* gas-phase reaction Al(CH3CH(CH2)CH3)Br2 → Al(CH3CHCH2)Br2 + CH3: ωB97M-V//PBE0-D3(BJ) in PySCF (remark: not checked against measurements) reaction enthalpy at 298 K 331.2 kJ/mol
* gas-phase ligand exchange Cu(acac)2 + SiH3N(CH3)2 → Cu(N(CH3)2)(acac) + SiH3OC(CH3)(CHC(CH3)(O)), acac: acetylacetonate: PBE0-D3(BJ)//ωB97X-D3(BJ) (remark: not checked against measurements) reaction enthalpy at 298 K 93.1 kJ/mol
* vapor-phase conversion of Ru(CO)4 into RuH(OH)(CO)4 via H2O oxidative addition: PBE0-D3(BJ)//ωB97X-D3(BJ) (remark: the same calculation in ωB97M-V missed its lab check on transition metals' reaction enthalpies) reaction enthalpy at 298 K -14.8 kJ/mol
* gas-phase reaction Al(EtCp) → Al(CH3) + cyclo[C(CH2)CHCHCHCH]: PBE0-D3(BJ) (remark: not checked against measurements) reaction enthalpy at 298 K 270.1 kJ/mol, reaction entropy at 298 K and 1 bar 168 J/(mol K)
* the gas-phase reaction Ca(Me-amd)2 + H2O → Ca(OH)(Me-amd) + HMe-amd, Me-amd: N,N'-dimethylacetamidinato: ωB97M(2)//PBE0-D3(BJ) (remark: not checked against measurements) reaction enthalpy at 298 K 38.3 kJ/mol
* gas-phase reaction WCl5 → WCl4 + Cl: r2SCAN-D4//PBE0-D3(BJ) (remark: spin-orbit coupling is treated only roughly) reaction enthalpy at 298 K 281.3 kJ/mol
* gas-phase reaction Sb(NEtMe)3 → Sb(NHMe)(NEtMe)2 + C2H4: CCSD(T)//PBE0-D3(BJ) (remark: not checked against measurements) reaction enthalpy at 298 K 76.8 kJ/mol
* gas-phase reaction CH3CHNH → CH2CHNH + H: rev-vdW-DF2//PBE0-D3(BJ) (remark: not checked against measurements) reaction enthalpy at 298 K 376.5 kJ/mol
* the gas-phase addition MoO2Br2 + SiH4 → MoO(SiH3)(OH)Br2: PBE0-D3(BJ)//ωB97X-D3(BJ) (remark: not checked against measurements) reaction enthalpy at 298 K 26.2 kJ/mol
* gas-phase reaction InCl2(NEtMe) → InCl2(NHMe) + C2H4: r2SCAN-D4//PBE0-D3(BJ) (remark: not checked against measurements) reaction enthalpy at 298 K 87.9 kJ/mol
* the gas-phase protolysis WF6 + HN(CH3)2 → W(N(CH3)2)F5 + HF: ωB97M-V//ωB97X-D3(BJ) (remark: this method missed its lab check on transition metals' reaction enthalpies) reaction enthalpy at 298 K 19.6 kJ/mol, Gibbs energy of reaction at 100 °C and 1 bar 21.1 kJ/mol, Gibbs energy of reaction at 200 °C and 1 bar 22.0 kJ/mol, Gibbs energy of reaction at 300 °C and 1 bar 22.8 kJ/mol, Gibbs energy of reaction at 400 °C and 1 bar 23.6 kJ/mol
* the gas-phase reaction Co(acac)2 → Co(acac)(CH3) + CH3C(O)CHCO, acac: acetylacetonate: r2SCAN+rVV10//PBE0-D3(BJ) (remark: not checked against measurements) reaction enthalpy at 298 K 305.2 kJ/mol
* the gas-phase reaction CH3CH2OH + Si(O)(OSiH3)3 → CH2CH2OH + Si(OH)(OSiH3)3, second reactant: a molecular model of a non-bridging oxygen, which is an Si-O radical; surface modeled: silica: PBE0-D3(BJ)//ωB97X-D3(BJ) (remark: not checked against measurements) reaction enthalpy at 298 K -83.5 kJ/mol
* the gas-phase reaction cyclo[C(CH(CH3)2)CH2CH2CH(CH3)CH2CH] → cyclo[C(CHCH3)CH2CH2CH(CH3)CH2CH] + CH3: RPBE//PBE0-D3(BJ) reaction enthalpy at 298 K 256.7 kJ/mol
* gas-phase reaction AlH(CH3)Cl → AlH(CH3) + Cl: r2SCAN-D4//PBE0-D3(BJ) (remark: not checked against measurements) reaction enthalpy at 298 K 500.3 kJ/mol
* gas-phase reaction RuHF4 → RuF3 + HF: PBE0-D3(BJ) (remark: not checked against measurements) reaction enthalpy at 298 K -4.5 kJ/mol, reaction entropy at 298 K and 1 bar 157 J/(mol K)
* gas-phase reaction SiCl3OCH(CH3)2 → SiCl3OC(CH3)2 + H: r2SCAN-D4//PBE0-D3(BJ) (remark: not checked against measurements) reaction enthalpy at 298 K 375.5 kJ/mol
* gas-phase reaction SiI3N(CH3)2 → CH3NCH2 + SiHI3: ωB97M(2)//PBE0-D3(BJ) (remark: not checked against measurements) reaction enthalpy at 298 K 166.6 kJ/mol
* gas-phase reaction SiCl(CH3)3 + Si(CH3)(OSiH3)3 → Si(CH3)4 + SiCl(OSiH3)3, second reactant: a molecular model of a methyl; surface modeled: a low-k organosilicate: r2SCAN-D4//ωB97X-D3(BJ) (remark: not checked against measurements) reaction enthalpy at 298 K 21.4 kJ/mol
* gas-phase abstraction pathway from YCl3 + H to YCl2 + HCl: ωB97M-V//ωB97X-D3(BJ) (remark: this method missed its lab check on transition metals' reaction enthalpies) reaction enthalpy at 298 K 85.5 kJ/mol, Gibbs energy of reaction at 100 °C and 1 bar 69.6 kJ/mol, Gibbs energy of reaction at 200 °C and 1 bar 65.2 kJ/mol, Gibbs energy of reaction at 300 °C and 1 bar 60.9 kJ/mol, Gibbs energy of reaction at 400 °C and 1 bar 56.8 kJ/mol
* exchange reaction MoCl4(g) + Al(N(CH3)2)3(g) → Mo(N(CH3)2)Cl3(g) + Al(N(CH3)2)2Cl(g): r2SCAN-D4//ωB97X-D3(BJ) (remark: not checked against measurements) reaction enthalpy at 298 K -69.4 kJ/mol
* gas-phase reaction MoHCp(CO)3 → MoCp(CO)3 + H: optB88-vdW//PBE0-D3(BJ) (remark: not checked against measurements) reaction enthalpy at 298 K 279.7 kJ/mol
* gas-phase reaction SiH3N(C(CH3)(NCH(CH3)2))(CH(CH3)2) → SiH3N(C(CH3)(NCHCH3))(CH(CH3)2) + CH3: PBE0-D3(BJ) (remark: not checked against measurements) reaction enthalpy at 298 K 299.4 kJ/mol, reaction entropy at 298 K and 1 bar 179 J/(mol K)
* gas-phase reaction SiH3(SiCl3) → SiH2 + SiHCl3: PBE0-D3(BJ) reaction enthalpy at 298 K 249.3 kJ/mol, reaction entropy at 298 K and 1 bar 149 J/(mol K)
* gas-phase reaction Li(OiPr) → Li(OH) + propene: ωB97M-V//PBE0-D3(BJ) (remark: not checked against measurements) reaction enthalpy at 298 K 62.7 kJ/mol, Gibbs energy of reaction at 298 K and 1 bar 17 kJ/mol, Gibbs energy of reaction at 500 K and 1 bar -16 kJ/mol, Gibbs energy of reaction at 700 K and 1 bar -48 kJ/mol
* gas-phase protolysis RhCp(CO)2 + HCl → RhCl(CO)2 + CpH: ωB97M-V//ωB97X-D3(BJ) (remark: this method missed its lab check on transition metals' reaction enthalpies) reaction enthalpy at 298 K 98.1 kJ/mol, Gibbs energy of reaction at 100 °C and 1 bar 84.7 kJ/mol, Gibbs energy of reaction at 200 °C and 1 bar 81.1 kJ/mol, Gibbs energy of reaction at 300 °C and 1 bar 77.6 kJ/mol, Gibbs energy of reaction at 400 °C and 1 bar 74.3 kJ/mol
* gas-phase reaction Hf(NiPr2)(OMe)3 → HfH(OMe)3 + iPrN=CMe2: PBE0-D3(BJ) (remark: not checked against measurements) reaction enthalpy at 298 K 166.8 kJ/mol, reaction entropy at 298 K and 1 bar 191 J/(mol K)
* gas-phase reaction PH2(NHtBu) → PH + tBuNH2: r2SCAN-D4//PBE0-D3(BJ) (remark: not checked against measurements) reaction enthalpy at 298 K 195.7 kJ/mol
* gas-phase reaction Te(NEt2)2 → Te(NHEt)(NEt2) + C2H4: ωB97M(2)//PBE0-D3(BJ) (remark: not checked against measurements) reaction enthalpy at 298 K 78.4 kJ/mol
* gas-phase reaction GaCp + H2O → Ga(OH) + CpH: ωB97M(2)//PBE0-D3(BJ) (remark: not checked against measurements) reaction enthalpy at 298 K 51.4 kJ/mol
* gas-phase abstraction MoH2Cp2 + Cl → MoHCp2 + HCl: ωB97M-V//ωB97X-D3(BJ) (remark: this method missed its lab check on transition metals' reaction enthalpies) reaction enthalpy at 298 K -154.6 kJ/mol, Gibbs energy of reaction at 100 °C and 1 bar -166.4 kJ/mol, Gibbs energy of reaction at 200 °C and 1 bar -169.3 kJ/mol, Gibbs energy of reaction at 300 °C and 1 bar -172.1 kJ/mol, Gibbs energy of reaction at 400 °C and 1 bar -174.7 kJ/mol
* gas-phase reaction In(NEtMe)3 + H2S → In(NEtMe)2(SH) + HNEtMe: ωB97M(2)//PBE0-D3(BJ) (remark: not checked against measurements) reaction enthalpy at 298 K -83.6 kJ/mol